Computed values

When CrSI (space group Pmmn) is calculated with r²SCAN+rVV10, the mean atoms-in-molecules (AIM) charge on Cr is 1.35 e, the mean atoms-in-molecules (AIM) charge on S is -0.94 e and the mean atoms-in-molecules (AIM) charge on I is -0.42 e.
When CaMgCu4 (space group F-43m) is calculated with r²SCAN, the mean atoms-in-molecules (AIM) charge on Ca is 1.29 e, the mean atoms-in-molecules (AIM) charge on Mg is 1.47 e and the mean atoms-in-molecules (AIM) charge on Cu is -0.69 e.
When Ta2V3Si (space group P6_3/mmc) is calculated with r²SCAN, the mean atoms-in-molecules (AIM) charge on Ta is 0.42 e, the mean atoms-in-molecules (AIM) charge on V is 0.17 e and the mean atoms-in-molecules (AIM) charge on Si is -1.36 e.
We ran r²SCAN on NiRh (space group C2) and found that its mean atoms-in-molecules (AIM) charge on Ni is 0.17 e and its mean atoms-in-molecules (AIM) charge on Rh is -0.17 e.
We ran r²SCAN on LaCu3Ga2 (space group Cmmm) and found that its mean atoms-in-molecules (AIM) charge on La is 1.44 e, its mean atoms-in-molecules (AIM) charge on Cu is -0.33 e and its mean atoms-in-molecules (AIM) charge on Ga is -0.23 e.
We ran r²SCAN on Pd4Cu3Ga2 (space group P-3m1) and found that its mean atoms-in-molecules (AIM) charge on Pd is -0.42 e, its mean atoms-in-molecules (AIM) charge on Cu is 0.15 e and its mean atoms-in-molecules (AIM) charge on Ga is 0.61 e.
We ran r²SCAN on Ca5Rh19P12 (space group P-62m) and found that its mean atoms-in-molecules (AIM) charge on Ca is 1.40 e, its mean atoms-in-molecules (AIM) charge on Rh is -0.22 e and its mean atoms-in-molecules (AIM) charge on P is -0.24 e.
When LaAgSnTe3 (space group Cmcm) is calculated with r²SCAN+rVV10, the mean atoms-in-molecules (AIM) charge on Ag is -0.05 e, the mean atoms-in-molecules (AIM) charge on La is 1.69 e, the mean atoms-in-molecules (AIM) charge on Sn is 0.82 e and the mean atoms-in-molecules (AIM) charge on Te is -0.82 e.
When Ca2Pt3InSi4 (space group P-4m2) is calculated with r²SCAN, the mean atoms-in-molecules (AIM) charge on Ca is 1.42 e, the mean atoms-in-molecules (AIM) charge on Pt is -1.84 e, the mean atoms-in-molecules (AIM) charge on In is 0.39 e and the mean atoms-in-molecules (AIM) charge on Si is 0.57 e.
When Ba4Rh3NbO12 (space group R-3m) is calculated with r²SCAN, the mean atoms-in-molecules (AIM) charge on Ba is 1.62 e, the mean atoms-in-molecules (AIM) charge on Rh is 1.47 e, the mean atoms-in-molecules (AIM) charge on Nb is 2.79 e and the mean atoms-in-molecules (AIM) charge on O is -1.14 e.
When LaMgNiSn2 (space group P4/nmm) is calculated with r²SCAN, the mean atoms-in-molecules (AIM) charge on La is 1.48 e, the mean atoms-in-molecules (AIM) charge on Mg is 1.44 e, the mean atoms-in-molecules (AIM) charge on Ni is -0.63 e and the mean atoms-in-molecules (AIM) charge on Sn is -1.15 e.
We ran r²SCAN on NiRh2Ir2 (space group Immm) and found that its mean atoms-in-molecules (AIM) charge on Ni is 0.30 e, its mean atoms-in-molecules (AIM) charge on Rh is 0.04 e and its mean atoms-in-molecules (AIM) charge on Ir is -0.19 e.
We ran r²SCAN on Hf2ZnGa3 (space group Cmmm) and found that its mean atoms-in-molecules (AIM) charge on Hf is 1.20 e, its mean atoms-in-molecules (AIM) charge on Zn is -0.33 e and its mean atoms-in-molecules (AIM) charge on Ga is -0.69 e.
We ran r²SCAN+U on ZnCoGeO4 (space group P4_122) and found that its mean atoms-in-molecules (AIM) charge on Zn is 1.36 e, its mean atoms-in-molecules (AIM) charge on Co is 1.38 e, its mean atoms-in-molecules (AIM) charge on Ge is 2.51 e and its mean atoms-in-molecules (AIM) charge on O is -1.31 e.
We ran r²SCAN on Pd4PtAu3 (space group I4/mmm) and found that its mean atoms-in-molecules (AIM) charge on Pd is 0.10 e, its mean atoms-in-molecules (AIM) charge on Pt is -0.14 e and its mean atoms-in-molecules (AIM) charge on Au is -0.08 e.
When RbLiGa2Cl8 (space group R-3) is calculated with r²SCAN+rVV10, the mean atoms-in-molecules (AIM) charge on Rb is 0.89 e, the mean atoms-in-molecules (AIM) charge on Li is 0.92 e, the mean atoms-in-molecules (AIM) charge on Ga is 1.65 e and the mean atoms-in-molecules (AIM) charge on Cl is -0.64 e.
When TaVNiPt (space group Pmmm) is calculated with r²SCAN, the mean atoms-in-molecules (AIM) charge on Ta is 1.05 e, the mean atoms-in-molecules (AIM) charge on V is 0.90 e, the mean atoms-in-molecules (AIM) charge on Ni is -0.42 e and the mean atoms-in-molecules (AIM) charge on Pt is -1.53 e.
We ran r²SCAN+rVV10 on Rb3Y2ZrS6 (space group C2/m) and found that its mean atoms-in-molecules (AIM) charge on Rb is 0.78 e, its mean atoms-in-molecules (AIM) charge on Y is 1.98 e, its mean atoms-in-molecules (AIM) charge on Zr is 2.10 e and its mean atoms-in-molecules (AIM) charge on S is -1.40 e.
When CuZrF6 (space group I4/mmm) is calculated with r²SCAN+U, the mean atoms-in-molecules (AIM) charge on Cu is 1.54 e, the mean atoms-in-molecules (AIM) charge on Zr is 2.91 e and the mean atoms-in-molecules (AIM) charge on F is -0.74 e.
When BaMnRhO6 (space group P312) is calculated with r²SCAN, the mean atoms-in-molecules (AIM) charge on Ba is 1.71 e, the mean atoms-in-molecules (AIM) charge on Mn is 2.01 e, the mean atoms-in-molecules (AIM) charge on Rh is 1.95 e and the mean atoms-in-molecules (AIM) charge on O is -0.94 e.
We ran r²SCAN on YAu7Zn5 (space group Imm2) and found that its mean atoms-in-molecules (AIM) charge on Y is 1.89 e, its mean atoms-in-molecules (AIM) charge on Au is -0.60 e and its mean atoms-in-molecules (AIM) charge on Zn is 0.46 e.
We ran r²SCAN+rVV10 on PtSc7Br12 (space group R-3) and found that its mean atoms-in-molecules (AIM) charge on Pt is -2.91 e, its mean atoms-in-molecules (AIM) charge on Sc is 1.69 e and its mean atoms-in-molecules (AIM) charge on Br is -0.74 e.
When BaLaCuO2(BO3) (space group P4bm) is calculated with r²SCAN, the mean atoms-in-molecules (AIM) charge on Ba is 1.59 e, the mean atoms-in-molecules (AIM) charge on La is 2.17 e, the mean atoms-in-molecules (AIM) charge on Cu is 1.11 e, the mean atoms-in-molecules (AIM) charge on B is 2.40 e and the mean atoms-in-molecules (AIM) charge on O is -1.46 e.
We ran r²SCAN on Zr6RhAl2 (space group P-62m) and found that its mean atoms-in-molecules (AIM) charge on Zr is 0.87 e, its mean atoms-in-molecules (AIM) charge on Rh is -2.27 e and its mean atoms-in-molecules (AIM) charge on Al is -1.47 e.